DFT results

3R-CuLaO2, temperature: 300, grain: 20 / Boltzmann equation in r²SCAN / direction-averaged lattice contribution to the thermal conductivity at room temperature from Boltzmann transport theory at the r2SCAN level 15.41 W/(m·K) / minimum principal component of κ_ph(300 K) from the BTE at the r²SCAN level 12.66 W/(m·K) / anisotropy factor κ_lat(max)/κ_lat(min) at room temperature from the BTE with the r2SCAN meta-GGA 1.65 / mean ratio of phonon line width to phonon frequency at room temperature (DFT-BTE, r2SCAN) 2.6 % / r2SCAN BTE coherent share of κ_lat at room temperature 1 % / r2SCAN κ_ph at room temperature for a crystallite size of 20 nm 3.6 W/(m·K)
half-Heusler LiZnAs [F-43m], temperature: 300, grain: 50 / Boltzmann equation in r²SCAN / direction-averaged lattice contribution to the thermal conductivity at room temperature from Boltzmann transport theory at the r2SCAN level 6.59 W/(m·K) / minimum principal component of κ_ph(300 K) from the BTE at the r²SCAN level 6.59 W/(m·K) / anisotropy factor κ_lat(max)/κ_lat(min) at room temperature from the BTE with the r2SCAN meta-GGA 1.00 / mean ratio of phonon line width to phonon frequency at room temperature (DFT-BTE, r2SCAN) 1.4 % / r2SCAN BTE coherent share of κ_lat at room temperature 1 % / r2SCAN κ_ph at room temperature for a crystallite size of 50 nm 3.7 W/(m·K)
Ba3CoC3N3 [P6_3/m, hexagonal] / Boltzmann equation in r²SCAN / direction-averaged lattice contribution to the thermal conductivity at room temperature from Boltzmann transport theory at the r2SCAN level 2.81 W/(m·K)
La2GeI2 [P-3m1, trigonal], temperature: 300 / Boltzmann equation in r²SCAN+D4 / direction-averaged lattice contribution to the thermal conductivity at room temperature from Boltzmann transport theory at the r2SCAN level 3.37 W/(m·K)
Al2Sr3As4 [C2/c, monoclinic], temperature: 300, grain: 50 / Boltzmann equation in r²SCAN+rVV10 / direction-averaged lattice contribution to the thermal conductivity at room temperature from Boltzmann transport theory at the r2SCAN level 1.99 W/(m·K) / minimum principal component of κ_ph(300 K) from the BTE at the r²SCAN level 1.59 W/(m·K) / anisotropy factor κ_lat(max)/κ_lat(min) at room temperature from the BTE with the r2SCAN meta-GGA 1.38 / mean ratio of phonon line width to phonon frequency at room temperature (DFT-BTE, r2SCAN) 1.3 % / r2SCAN BTE coherent share of κ_lat at room temperature 9 % / lattice thermal conductivity at room temperature for a grain size of 50 nm (dispersion-corrected r2SCAN) 1.2 W/(m·K)
InLi3K2O4 [P-1, triclinic], temperature: 300 / Boltzmann equation in r²SCAN / direction-averaged lattice contribution to the thermal conductivity at room temperature from Boltzmann transport theory at the r2SCAN level 1.63 W/(m·K) / minimum principal component of κ_ph(300 K) from the BTE at the r²SCAN level 1.19 W/(m·K) / anisotropy factor κ_lat(max)/κ_lat(min) at room temperature from the BTE with the r2SCAN meta-GGA 1.67 / mean relative phonon linewidth at room temperature (r2SCAN) 5.1 % / proportion of the phonon thermal conductivity due to interband tunnelling at room temperature in r2SCAN 27 %
BeSc2S4 [Fd-3m], temperature: 300, grain: 50 / Boltzmann equation in r²SCAN / direction-averaged lattice contribution to the thermal conductivity at room temperature from Boltzmann transport theory at the r2SCAN level 9.79 W/(m·K) / r2SCAN κ_ph at room temperature for a crystallite size of 50 nm 4.7 W/(m·K)
strontium bromide iodide [Pnma, orthorhombic], temperature: 300 / Boltzmann equation in r²SCAN+rVV10 / direction-averaged lattice contribution to the thermal conductivity at room temperature from Boltzmann transport theory at the r2SCAN level 0.94 W/(m·K)
LaGeAsO6 [P312, trigonal], temperature: 300, grain: 20 / Boltzmann equation in r²SCAN / direction-averaged lattice contribution to the thermal conductivity at room temperature from Boltzmann transport theory at the r2SCAN level 10.09 W/(m·K) / minimum principal component of κ_ph(300 K) from the BTE at the r²SCAN level 7.69 W/(m·K) / anisotropy factor κ_lat(max)/κ_lat(min) at room temperature from the BTE with the r2SCAN meta-GGA 1.47 / mean ratio of phonon line width to phonon frequency at room temperature (DFT-BTE, r2SCAN) 1.2 % / r2SCAN BTE coherent share of κ_lat at room temperature 3 % / r2SCAN κ_ph at room temperature for a crystallite size of 20 nm 4.7 W/(m·K)
CeBaN2 [P6_3/mmc, hexagonal] / Boltzmann equation in r²SCAN / direction-averaged lattice contribution to the thermal conductivity at room temperature from Boltzmann transport theory at the r2SCAN level 2.98 W/(m·K)
CaYO(BO3) [Pnma], temperature: 300 / Boltzmann equation in r²SCAN / direction-averaged lattice contribution to the thermal conductivity at room temperature from Boltzmann transport theory at the r2SCAN level 5.14 W/(m·K) / r2SCAN phonon thermal conductivity κ_ph in the direction of poorest heat conduction at room temperature 3.59 W/(m·K) / κ_L,max/κ_L,min (r2SCAN, 300 K) 2.1 / mean relative phonon linewidth at room temperature (r2SCAN) 1.7 % / r2SCAN BTE coherent share of κ_lat at room temperature 8 %
BiAg2NaO4 [P2/c, monoclinic], temperature: 300 / Boltzmann equation in r²SCAN / direction-averaged lattice contribution to the thermal conductivity at room temperature from Boltzmann transport theory at the r2SCAN level 1.06 W/(m·K)
WTaCsN4 [P6_3, hexagonal], temperature: 300 / Boltzmann equation in r²SCAN / direction-averaged lattice contribution to the thermal conductivity at room temperature from Boltzmann transport theory at the r2SCAN level 1.43 W/(m·K)
PuBr3-type dysprosium(III) chloride / Boltzmann equation in r²SCAN+rVV10 / direction-averaged lattice contribution to the thermal conductivity at room temperature from Boltzmann transport theory at the r2SCAN level 3.18 W/(m·K) / minimum principal component of κ_ph(300 K) from the BTE at the r²SCAN level 0.93 W/(m·K) / r2SCAN BTE coherent share of κ_lat at room temperature 4 % / average frequency-normalised phonon broadening at room temperature from r2SCAN including dispersion interactions 2.8 % / ratio of the largest to the smallest principal lattice thermal conductivity at room temperature in r2SCAN with van der Waals interactions 5.8
NbSeCl [P6_3mc, hexagonal], temperature: 300 / Boltzmann equation in r²SCAN+D4 / direction-averaged lattice contribution to the thermal conductivity at room temperature from Boltzmann transport theory at the r2SCAN level 28.56 W/(m·K) / minimum principal component of κ_ph(300 K) from the BTE at the r²SCAN level 1.68 W/(m·K) / r2SCAN BTE coherent share of κ_lat at room temperature 0.0 %
Dy4O3Cl6 [P-31m, trigonal], temperature: 300 / Boltzmann equation in r²SCAN+rVV10 / direction-averaged lattice contribution to the thermal conductivity at room temperature from Boltzmann transport theory at the r2SCAN level 3.89 W/(m·K) / minimum principal component of κ_ph(300 K) from the BTE at the r²SCAN level 0.40 W/(m·K) / ratio of the largest to the smallest principal lattice thermal conductivity at room temperature in r2SCAN with van der Waals interactions 13.9 / average frequency-normalised phonon broadening at room temperature from r2SCAN including dispersion interactions 2.2 % / r2SCAN BTE coherent share of κ_lat at room temperature 9 %